According to LDA+U, Se substituting for S (site 1 of 2) in Mg5MnS6 in C2/m (16.7% Se) has a net spin moment of the cell of 5 μB and a largest spin moment on one atom of 4.521 μB.